DFT results

r2SCAN+rVV10 predicts that the reaction Si-C + H2S → Si-SH + H-C of one molecule with one Si-C bond in hydrogenated amorphous SiCN with 39 atomic percent hydrogen (simulated as Si₃₆N₂₂C₂₈H₅₄) (at one 1.89 Å bond picked for a low transition state and for a low product, with the attacked Si bonded to 1 H, 1 N and 2 C, and the leaving C to 1 H and 3 Si at angles of 90°, 110° and 146° to the bond, at the transition state) (remark: the glass is a bond-switching model) has a distance between the attacked Si and the leaving C of 2.49 Å, a Si–S distance (attacked atom to the molecule's S) of 2.88 Å, a distance between the attacking molecule's sulfur and the transferring hydrogen of 2.24 Å and a distance between the leaving-group carbon and the transferring hydrogen of 1.11 Å.

r2SCAN+rVV10 predicts that the reaction Si-C + H2 → Si-H + H-C of one molecule with one Si-C bond in non-crystalline SiOCN with 11 atom % H (represented by Si₄₀O₄₀N₁₈C₁₀H₁₄) (at one 1.93 Å bond picked as typical, with the attacked Si bonded to 1 O, 1 N and 2 C, and the leaving C to 4 Si at angles of 102°, 107° and 113° to the bond, with the molecule beside it, before it reacts) (remark: the glass is a bond-switching model) has a distance between the attacked Si and the leaving C of 1.95 Å, a separation between the Si under attack and the incoming molecule's attacking H of 1.90 Å, a distance between the molecule's attacking and transferred hydrogen atoms of 0.75 Å and a distance between the leaving-group carbon and the transferring hydrogen of 2.37 Å.